{"compound": "am-InGaZnO4", "system": "Zn atom (bonded to 5 O; 3.97 Å from the defect) at interstitial H (charge -1; as H on metal; nearest metals Zn at 1.7 Å, In at 1.9 Å, Zn at 2.4 Å, In at 3.1 Å and Ga at 3.5 Å)", "method": "HSE06 on r2SCAN geometries", "remark": "such values missed their lab check; a learned potential made the glass; usually not the lowest form at this charge", "⁶⁷Zn C_Q [MHz]": 21.6}
{"compound": "a free-standing (101) film of 6 cation layers cut from tetragonal (P42/nmc) ZrO2", "system": "indexed on a 3.6 × 3.6 × 5.2 Å cell, bare, doped with 2 Al for Zr and 1 O vacancy per 45 Å² cell, dopants in the outermost cation layer", "method": "LDA on r2SCAN+rVV10 geometries", "remark": "the same calculation in r2SCAN+rVV10 missed its lab check; the doped film is only metastable with the dopants in the middle", "segregation energy relative to the film center (negative = favorable) [eV per Al]": -0.507}
{"compound": "cassiterite (stannic oxide)", "system": "C on the Sn site, neutral, off-site C, vacancy–interstitial-like, defect concentration 1×10²⁰ cm⁻³", "method": "r2SCAN + T-matrix and Boltzmann transport", "remark": "this method missed its lab check", "mode-averaged phonon-defect scattering rate at 1.5 THz with only the interatomic force constants (IFCs) perturbed [ns⁻¹]": 8.1, "mode-averaged phonon-defect scattering rate at 2 THz with only the interatomic force constants (IFCs) perturbed [ns⁻¹]": 38, "mode-averaged phonon-defect scattering rate at 3 THz with only the interatomic force constants (IFCs) perturbed [ns⁻¹]": 180, "mode-averaged phonon-defect scattering rate at 4 THz with only the interatomic force constants (IFCs) perturbed [ns⁻¹]": 140, "mode-averaged phonon-defect scattering rate at 6 THz with only the interatomic force constants (IFCs) perturbed [ns⁻¹]": 190, "mode-averaged phonon-defect scattering rate at 8 THz with only the interatomic force constants (IFCs) perturbed [ns⁻¹]": 130}
{"compound": "a free-standing (101) film of 7 cation layers cut from non-polar orthorhombic (Pbcn) HfO2", "system": "indexed on a 4.9 × 5.7 × 5.2 Å cell, bare", "method": "r2SCAN+rVV10", "remark": "not checked against measurements", "mean nearest-neighbor cation–anion distance in cation layer 1 from the face with higher E_vac [Å]": 2.069, "mean nearest-neighbor cation–anion distance in cation layer 2 from the face with higher E_vac [Å]": 2.091, "mean nearest-neighbor cation–anion distance in cation layer 3 from the face with higher E_vac [Å]": 2.073, "mean nearest-neighbor cation–anion distance in cation layer 4 from the face with higher E_vac [Å]": 2.079, "mean nearest-neighbor cation–anion distance in cation layer 5 from the face with higher E_vac [Å]": 2.075, "mean nearest-neighbor cation–anion distance in cation layer 6 from the face with higher E_vac [Å]": 2.089}